Simulation summary

rev-vdW-DF2//r2SCAN+rVV10 predicts that the etch step (*Si)SiCl3 + HCl(g) → *SiH + SiCl4(g) (HCl breaking the last Si-Si back bond; once the site has reacted with 2 Cl2) on Si0.5Ge0.5(100)-(2×1), with one Cl on each dimer atom (1.22 nm² cell) (remark: r2SCAN+rVV10 missed its lab check on barriers; a barrierless path may exist; a higher saddle may lie on the way; includes the strain of a crowded layer; one random arrangement of the alloy; other bonds change too; the saddle covers only a later part of the step) has an activation barrier (from the start of the path) of 0.95 eV and a transition-state energy (relative to the separated reactants) of -0.23 eV.

DD-r2SCAN gives Ge on Si's site in 3C-SiC in F-43m (in its lowest form at each charge) (remark: not checked against measurements) a relaxation volume (charge 0) of 2.9 Å³, a slope of the formation energy with tensile biaxial strain in the (001) plane (charge 0) of -57 meV/% and a slope of the formation energy with tensile strain under uniaxial stress along [110] (charge 0) of -30 meV/%.

r2SCAN+rVV10 predicts that the reaction Hf(NMe3)* + 4 Cl* → Hf vacancy + HfCl4(NMe3)(g) at a top Hf atom (originally bonded to 4 O and 3 Cl) on Cl-covered monoclinic HfO2(-111), 9.2 Cl atoms/nm² (1.31 nm² cell) (remark: not checked against measurements; includes the strain of a crowded layer; may include a rearrangement of the surface) has a desorption energy of the etch product of 1.83 eV.

rev-vdW-DF2 gives substitutional Mg at the Al site 2.1 Å below the Al/Ni-terminated NiAl(110) surface (remark: this method missed its lab check on pure metals) a substitution energy (Mg taken from solid Mg, Al returned to solid Al) of 0.98 eV and a segregation energy (from the like site 4.2 Å deep, negative if this site is favored) of 0.13 eV.

LAK on r2SCAN geometries predicts that an O atom (bonded to 1 In, 1 Ga and 1 Zn; 2.79 Å from the defect) at an O vacancy holding one H (charge +1; as H on metal; the missing O was bonded to 1 In, 1 Ga and 2 Zn; nearest metals Ga at 1.9 Å, Zn at 2.1 Å, Zn at 2.5 Å, In at 2.6 Å and Ga at 3.5 Å) in non-crystalline InGaZnO4 formed by cooling at 3 kelvin per picosecond (remark: such values missed their lab check; a learned potential made the glass) has a quadrupole coupling C_Q of ¹⁷O of 4.92 MHz.

LAK gives LaPtIn in P-62m (r2SCAN structure) a ballistic conductance per area (across the (0001) plane) of 0.490 ×10¹⁵ S/m², a ballistic conductance per area (across the (10-10) plane) of 0.329 ×10¹⁵ S/m², a ballistic conductance per area (across the (11-20) plane) of 0.328 ×10¹⁵ S/m² and a ballistic conductance per area (across the (10-11) plane) of 0.463 ×10¹⁵ S/m².

r2SCAN+rVV10 predicts that the reaction Si-O + HF → Si-F + H-O of one molecule with one Si-O bond in amorphous Si36F8O68 representing fluorosilicate glass (SiOF) with 7 at.% F (at one 1.62 Å bond picked as typical, with the attacked Si bonded to 4 O, and the leaving O to 2 Si at an angle of 150° to the bond, at the transition state) (remark: the glass is a bond-switching model) has an imaginary wavenumber with the rest of the glass held still of 306 cm-1, a distance from the attacked Si to the leaving O of 1.81 Å, a distance from the attacked Si to the molecule's F of 1.90 Å, a distance from the molecule's F to the transferred H of 1.27 Å and a distance from the leaving O to the transferred H of 1.11 Å.

r2SCAN predicts that B2 ZnRh (remark: not checked against measurements) has a product ρλ of resistivity and mean free path (constant mean free path) of 7.36 ×10⁻¹⁶ Ω m².

r2SCAN ΔSCF on r2SCAN+rVV10 geometries predicts that an S atom (in a molecule with no bond to the surface; bonded to H and C; accepting an H bond from O) of intact adsorbed PhSH on α-cristobalite SiO2(101) surface with 4.9 single silanol groups per nm² (coverage 0.61 per nm²) (remark: not checked against measurements) has a core-level S 2p3/2 binding-energy shift (relative to S bonded to H and C in gaseous PhSH) of -0.17 eV, an initial-state part of the S 2p3/2 shift (relative to S bonded to H and C in gaseous PhSH) of 0.52 eV and a final-state (screening) part of the S 2p3/2 shift (relative to S bonded to H and C in gaseous PhSH) of -0.69 eV.

ωB97M-V without VV10//ωB97X-D3(BJ) gives gaseous HfCl2(OMe)2 (name: dichlorodimethoxohafnium) a dipole moment of 3.94 D.

scalar-relativistic r2SCAN predicts that an isolated neutral Mg–Ba atom pair (lowest electronic state found, the interaction energy over the bare nuclei's repulsion) (remark: not checked against measurements) has a screening function (0.2 Å apart) of 0.238, a screening function (0.25 Å apart) of 0.184, a screening function (0.3 Å apart) of 0.147, a screening function (0.35 Å apart) of 0.118, a screening function (0.4 Å apart) of 0.0952 and a screening function (0.45 Å apart) of 0.0775.

binary-encounter-Bethe (BEB) theory on Hartree-Fock orbitals with an ωB97M-V threshold predicts that gaseous MoOClBr (name: bromochlorooxomolybdenum) (remark: not checked against measurements; Hartree-Fock's electronic state may differ from DFT's) has a total electron-impact ionization cross section at 70 eV of 11.8 Å², a total electron-impact ionization cross section at 100 eV of 11.5 Å², a total electron-impact ionization cross section at 200 eV of 9.16 Å², a total electron-impact ionization cross section at 500 eV of 5.42 Å² and a total electron-impact ionization cross section at 1000 eV of 3.29 Å².

r2SCAN+rVV10 predicts that the reaction RuCp2 → C10H9Ru* + H* (by C-H scission; RuCp2 = bis(cyclopentadienyl)ruthenium) at a full inhibitor layer of trimethoxy(propyl)silane (bound by Si(nPr)(OMe)3 → SiC6H15O3* + ½ H2; 1.9 per nm²), less one molecule per cell, on clean Ru(0001) surface (1.57 nm² cell) (remark: not checked against measurements) has a reaction energy (from the separated reactants to the adsorbed products) of -2.06 eV.

rev-vdW-DF2 gives H in place of one Al atom 4.7 Å below the Al-terminated θ-CuAl2(001) surface (H sits at the side of the vacancy, whose formation is included) a height of H above the clean surface's top atoms of -3.59 Å, a displacement of H from the lattice site of 1.69 Å, a distance from H to the nearest Al of 1.85 Å, a Bader charge of H of -0.92 e and a largest displacement of a host atom of 0.15 Å.

ωB97M-V/SMD//B3LYP-D4 with 12 explicit outer waters and a learned potential's vibrations predicts that the aqueous conversion of [Si(C3H2O4)2(OH)(H2O)]⁻ (octahedral, singlet, ligand bound by 4 carboxyl O) to [Si(C3H2O4)(C3H3O4)(OH)2]⁻ (trigonal bipyramidal, singlet, ligand bound by 3 carboxyl O, protonated at carboxyl O) (balanced by liquid water; ligand, in any protonation state: malonate) (remark: not checked against measurements; unsure by about 10 kJ/mol) has a standard Gibbs energy change at 25 °C of 32.0 kJ/mol.

r2SCAN gives SnO2 (tetragonal, P42/mnm) with 2.08% Br occupancy of the O site (1.1×10²¹ cm⁻³) (periodic array of neutral dopants, at the undoped r2SCAN lattice, site symmetry m) (remark: not checked against measurements; another form is close in energy, and other methods may prefer it) a change from spin-orbit coupling in the Fermi level's depth in the band (undoped host with as many electrons in rigid bands) of -0.001 eV.

ωB97X-D3(BJ) gives gaseous ZnMe(OiPr) (name: isopropoxo(methyl)zinc) a Zn-C distance (center to ligand) of 1.926 Å, a Zn-O distance of 1.781 Å and a C-Zn-O angle of 176 degrees.

LAK ΔSCF on r2SCAN geometries predicts that an In atom (neighbours O at 2.09, 2.22, 2.24, 2.30 and 2.45 Å; H at 1.79 Å; nearest metal In at 3.11 Å; 1.79 Å from the defect) at an O vacancy holding two H (charge 0; as two H on metals; the missing O was bonded to 3 In and 1 Zn; nearest metals In at 2.0 Å, In at 2.5 Å, Zn at 2.5 Å, In at 2.7 Å and In at 2.8 Å) in amorphous In-Ga-Zn-O (In:Ga:Zn = 5:1:3) (remark: not checked against measurements; a learned potential made the glass; includes a lasting rearrangement of the glass) has a core-level In 3d binding-energy shift (relative to its element's mean in the defect-free film) of 0.09 eV.

ωB97M-V//ωB97X-D3(BJ) predicts that the gas-phase dissociation MoOCl(OEt)⁻ → MoO(OEt)⁻ + Cl (remark: not checked against measurements) has a dissociation energy at 0 K of 4.91 eV.

rev-vdW-DF2//r2SCAN+rVV10 predicts that the reaction 1/2 Br2(g) → Br(surface) on Br-covered Ir(111) at a coverage of 7.9 Br atoms/nm², starting from the clean surface (0.76 nm² cell) (remark: r2SCAN+rVV10 missed its lab check) has a mean reaction energy (from zero up to this coverage) of -1.49 eV and a mean reaction energy (from 5.2 per nm² up to this coverage) of -1.05 eV.

LAK ΔSCF on r2SCAN geometries gives an O atom (bonded to 3 Ti at 2.08 to 2.16 Å, 1 Al at 2.11 Å and 1 Hf at 2.15 Å; bonded to the added Al; 1.2 Å outside the electrode's outer plane that the polarization points towards) at Al on N's site (in the electrode's outer plane that the polarization points towards) in a stack of TiN(111)/o-Hf0.5Zr0.5O2/TiN(111) heterostructure with extra O at an areal density of 5.6 nm⁻² (remark: atoms' shifts narrowly missed their lab check; one small model of the interface; the oxide has a head-to-head domain wall; includes a wider rearrangement of the stack; atoms move off their sites; the shift's zero is unsure by a few tenths of an eV) a core-level O 1s binding-energy shift (relative to the mean line 3 to 5.5 Å from the metal in the orthorhombic Hf0.5Zr0.5O2 without the defect) of 0.04 eV.

HSE06 predicts that C on O's site in MgO in Fm-3m (charge 0, spin 1, about D3d symmetry, nucleus: C with 6 Mg at 2.18 Å, part of the defect and with the most spin) has an isotropic ¹³C hyperfine coupling a of 9.12 MHz, an axial ¹³C hyperfine coupling b (A∥ = a + 2b) of -33.7 MHz, a net spin on the atom (in its Voronoi cell) of 1.444 electrons, a net s spin on the atom (in its PAW sphere) of 0.029 electrons and a net p spin on the atom (in its PAW sphere) of 0.743 electrons.

PW6B95-D3(BJ)//ωB97X-D3(BJ) predicts that the gas-phase ligand exchange Al(CH3CH(CH3)O)(CH3)2 + SiH2Cl2 → Al(CH3CH(CH3)O)(CH3)Cl + SiH2ClCH3 (remark: not checked against measurements) has an activation enthalpy at 298 K (from separated reactants, singlet path) of 55.5 kJ/mol.

transition-state theory on rev-vdW-DF2//r2SCAN+rVV10 predicts that thiophene adsorbed on clean Mo(110) surface (1.12 nm² cell) (remark: this method missed its lab check on desorption) has a Arrhenius activation energy of molecular desorption (250 °C) of 2.62 eV, a log10 of the rate constant of molecular desorption in s⁻¹ (150 °C) of -13.5, a log10 of the rate constant of molecular desorption in s⁻¹ (250 °C) of -7.5, a log10 of the rate constant of molecular desorption in s⁻¹ (350 °C) of -3.5 and a log10 of the rate constant of molecular desorption in s⁻¹ (450 °C) of -0.6.